Calculated properties

1. the transition state of the gas-phase protolysis TiF4 + CH3CH(CH3)OH → Ti(CH3CH(CH3)O)F3 + HF, singlet path: ωB97X-D3(BJ) length of the breaking Ti–F bond 2.12 angstrom, Mayer bond order of the breaking Ti–F bond 0.43, length of the breaking H–O bond 1.24 angstrom, Mayer bond order of the breaking H–O bond 0.40, d(Ti–O) of the forming bond 1.92 angstrom, Mayer bond order between the bond-forming Ti and O atoms 0.71
2. gaseous TiF2Cl⁺, singlet, cation of: chlorodifluorotitanium: ωB97X-D3(BJ) centre-to-ligand Ti–F distance 1.694 angstrom, Ti–Cl separation 2.092 angstrom, angle Cl-Ti-F 113 °, F-Ti-F bond angle 114 °
3. post-reaction complex for the gas-phase ligand metathesis TiF4 + SiH(CH3)3 → TiHF3 + SiF(CH3)3, singlet: ωB97X-D3(BJ) d(Ti–F) for the bond broken by the reaction 2.24 angstrom, Mayer bond order of the Ti–F bond broken in the reaction 0.21, d(Si–H) for the bond broken by the reaction 4.09 angstrom, Mayer bond order of the Si–H bond broken in the reaction 0.00, separation of the titanium and hydrogen atoms between which the reaction forms a bond 1.67 angstrom, Mayer bond order of the new Ti–H bond made by the reaction 0.97
4. gaseous TiF3Cl⁺, doublet, cation of: chlorotrifluorotitanium: ωB97X-D3(BJ) centre-to-ligand Ti–F distance 1.701 angstrom, Ti–Cl separation 2.485 angstrom, min ∠Cl-Ti-F 99 °, widest Cl–Ti–F angle 107 °, narrowest F–Ti–F angle 114 °, largest ∠F–Ti–F 115 °
5. gaseous TiF4(NHMe2), name: (dimethylamine)tetrafluorotitanium: ωB97X-D3(BJ) centre-to-ligand Ti–F distance 1.773 angstrom, Ti–N separation 2.285 angstrom, narrowest F–Ti–F angle 98 °, largest ∠F–Ti–F 119 °, min ∠F-Ti-N 82 °, widest F–Ti–N angle 179 °
6. TS of the protolysis TiF4(g) + HCl(g) → TiClF3(g) + HF(g), singlet path: ωB97X-D3(BJ) length of the breaking Ti–F bond 1.98 angstrom, Mayer bond order of the breaking Ti–F bond 0.49, length of the breaking H–Cl bond 1.53 angstrom, Mayer bond order of the breaking H–Cl bond 0.50, d(Ti–Cl) of the forming bond 2.51 angstrom, Mayer bond order between the bond-forming Ti and Cl atoms 0.60
7. the product complex of the gas-phase ligand exchange IrF6 + TiCl4 → IrClF5 + TiCl3F, quartet: ωB97X-D3(BJ) separation of the titanium and fluorine atoms between which the reaction forms a bond 1.73 angstrom, Mayer bond order of the new Ti–F bond made by the reaction 1.12
8. the gas-phase ligand exchange TiF4 + SiCl4 → TiClF3 + SiCl3F: ωB97X-D3(BJ) length of the reacting Ti–F bond in the first reactant 1.74 angstrom, Ti–F Mayer bond order in the first reactant (reacting bond) 0.98, Hirshfeld atomic charge on titanium in reactant 1 0.84 e, d(Si–Cl) of the reacting bond in the second reactant 2.02 angstrom, Mayer bond index for the Si-Cl bond that reacts in the second reactant 1.25, Hirshfeld charge on Si in the second reactant 0.34 e
9. the product complex of the gas-phase silylation TiF4 + SiH2Cl2 → Ti(SiHCl2)F3 + HF, singlet: ωB97X-D3(BJ) d(Ti–F) for the bond broken by the reaction 2.25 angstrom, Mayer bond order of the Ti–F bond broken in the reaction 0.26, d(H–Si) for the bond broken by the reaction 2.70 angstrom, Mayer bond order of the H–Si bond broken in the reaction 0.00, separation of the titanium and silicon atoms between which the reaction forms a bond 2.57 angstrom, Mayer bond order of the new Ti–Si bond made by the reaction 0.91
10. gas-phase silylation TS for TiF4 + SiH4 → Ti(SiH3)F3 + HF, singlet path: ωB97X-D3(BJ) length of the breaking Ti–F bond 2.05 angstrom, Mayer bond order of the breaking Ti–F bond 0.43, length of the breaking H–Si bond 1.90 angstrom, Mayer bond order of the breaking H–Si bond 0.25, d(Ti–Si) of the forming bond 2.72 angstrom, Mayer bond order between the bond-forming Ti and Si atoms 0.72
11. an intermediate of the gas-phase ligand exchange TiF4 + Al(N(CH3)2)3 → Ti(N(CH3)2)F3 + Al(N(CH3)2)2F, singlet, with both the old and the new bonds: ωB97X-D3(BJ) d(Ti–F) for the bond broken by the reaction 2.17 angstrom, Mayer bond order of the Ti–F bond broken in the reaction 0.32, d(Al–N) for the bond broken by the reaction 1.88 angstrom, Mayer bond order of the Al–N bond broken in the reaction 0.74, separation of the titanium and nitrogen atoms between which the reaction forms a bond 2.23 angstrom, Mayer bond order of the new Ti–N bond made by the reaction 0.49
12. gas-phase silylation TS for TiF4 + SiH2Cl2 → Ti(SiHCl2)F3 + HF, singlet path: ωB97X-D3(BJ) length of the breaking Ti–F bond 2.04 angstrom, Mayer bond order of the breaking Ti–F bond 0.44, length of the breaking H–Si bond 1.91 angstrom, Mayer bond order of the breaking H–Si bond 0.23, d(Ti–Si) of the forming bond 2.73 angstrom, Mayer bond order between the bond-forming Ti and Si atoms 0.68
13. intermediate complex in the ligand exchange TaF5 + TiCl4 → TaClF4 + TiCl3F in the gas phase, singlet, with both the old and the new bonds: ωB97X-D3(BJ) separation of the titanium and fluorine atoms between which the reaction forms a bond 2.13 angstrom, Mayer bond order of the new Ti–F bond made by the reaction 0.32
14. gaseous TiF(OH)3⁻, doublet, anion of: fluorotrihydroxotitanium: ωB97X-D3(BJ) Ti–F separation 1.878 angstrom, shortest center-to-ligand Ti-O distance 1.918 angstrom, center-to-ligand d_max(Ti–O) 1.931 angstrom, min ∠F-Ti-O 108 °, widest F–Ti–O angle 117 °, narrowest O–Ti–O angle 105 °
15. the gas-phase protolysis TiF4 + (CH3)3CNH2 → Ti((CH3)3CNH)F3 + HF: ωB97X-D3(BJ) length of the reacting Ti–F bond in the first reactant 1.74 angstrom, Ti–F Mayer bond order in the first reactant (reacting bond) 0.98, Hirshfeld atomic charge on titanium in reactant 1 0.84 e, d(H–N) of the reacting bond in the second reactant 1.02 angstrom, Mayer bond index for the H-N bond that reacts in the second reactant 0.99
16. homogeneous gas reaction TiF4 + SiCl2 → Ti(SiCl2F)F3 (bond insertion): ωB97X-D3(BJ) product Ti-F distance for the bond that was broken 3.49 angstrom, Mayer bond order of the broken Ti-F bond in the product 0.03, Ti-Si distance in the product (new bond) 2.54 angstrom, Ti-Si Mayer BO (bond formed, product) 0.93, Si-F distance in the product (new bond) 1.59 angstrom, Si-F Mayer BO (bond formed, product) 1.17